Calculations on Al₂EuS₄ (space group Fddd, orthorhombic) with r2SCAN yield a G of 27 GPa and a Young's modulus of elasticity of 68 GPa.
With r2SCAN+D4, we obtain for anti-CdI2-type Ti₂O a G of 122 GPa and a Young's modulus of elasticity of 304 GPa.
With r2SCAN, we obtain for ScBC (space group P6₃/mmc, hexagonal) a G of 225 GPa and a Young's modulus of elasticity of 510 GPa.
Calculations on Mo₂K₂O₇ (space group P1̄, triclinic) with r2SCAN+rVV10 yield a G of 18 GPa and a Young's modulus of elasticity of 46 GPa.
With PBEsol, we obtain for MnP-type VAs (space group Pnma) a G of 97 GPa and a Young's modulus of elasticity of 242 GPa.
Calculations on orthorhombic RhLaO₃ (without spin polarization) with r2SCAN yield a G of 63.5 GPa and a Young's modulus of elasticity of 171 GPa.
With r2SCAN, we obtain for Rb5Sb2As2 (space group C2/m) a G of 8 GPa and a Young's modulus of elasticity of 21 GPa.
Calculations on NbSr₂O₄ (space group I4/mmm, tetragonal) with r2SCAN+rVV10 yield a G of 71 GPa and a Young's modulus of elasticity of 183 GPa.
Calculations on Mn₄Cu₃BiO₁₂ (space group Im3̄, cubic) with r2SCAN yield a G of 109 GPa and a Young's modulus of elasticity of 283 GPa.
Calculations on Sc₅Si₂Sb₂ (space group Cmce, orthorhombic) with r2SCAN+rVV10 yield a G of 48 GPa and a Young's modulus of elasticity of 121 GPa.
Calculations on In₄Au₃K (space group C2/m, monoclinic) with r2SCAN yield a G of 19 GPa and a Young's modulus of elasticity of 50 GPa.
Calculations on NbFeTe₃ (space group P2₁/m, monoclinic) with r2SCAN yield a G of 15 GPa and a Young's modulus of elasticity of 36 GPa.
Calculations on Y2ScN3 (space group P-3m1) with r2SCAN yield a G of 134 GPa and a Young's modulus of elasticity of 322 GPa.
With r2SCAN, we obtain for NaH₂AsO₄·H₂O (space group P2₁2₁2₁, orthorhombic) a G of 18 GPa and a Young's modulus of elasticity of 46 GPa.
Calculations on ScHfGaGe3 (space group Amm2) with r2SCAN yield a G of 71 GPa and a Young's modulus of elasticity of 173 GPa.
With r2SCAN, we obtain for Pd₇Nb (space group I4/mmm, tetragonal) a G of 76 GPa and a Young's modulus of elasticity of 202 GPa.
Calculations on cubic K₂TeCl₆ with r2SCAN+rVV10 yield a G of 9 GPa and a Young's modulus of elasticity of 24 GPa.
With r2SCAN, we obtain for Ag₂Ca₃Ge (space group P3̄m1, trigonal) a G of 27 GPa and a Young's modulus of elasticity of 67 GPa.
Calculations on TaGa₂Sr₂SbO₁₀ (space group P2/c, monoclinic) with r2SCAN yield a G of 39 GPa and a Young's modulus of elasticity of 106 GPa.
Calculations on Sc4MgZn5 (space group P4/mmm) with r2SCAN yield a G of 46 GPa and a Young's modulus of elasticity of 115 GPa.
With r2SCAN, we obtain for TaMo3 (space group Fm-3m) a G of 110 GPa and a Young's modulus of elasticity of 288 GPa.
With r2SCAN, we obtain for ScNbGaC (space group P-6m2) a G of 95.7 GPa and a Young's modulus of elasticity of 234 GPa.
With PBEsol, we obtain for Ba8In2Ga (space group C2/m) a G of 10 GPa and a Young's modulus of elasticity of 25 GPa.
With r2SCAN, we obtain for WSr₃O₆ (space group P2₁/c, monoclinic) a G of 54 GPa and a Young's modulus of elasticity of 141 GPa.